Simulation summary

Crystal, Space group, Method, Average distance between Zr and its 14 nearest neighbours [Å]
Hf3ZrTi2Au3Cu3, Cmm2, r²SCAN, 3.065
HfZr2Ti3Nb3Ga3, Cmm2, r²SCAN, 3.097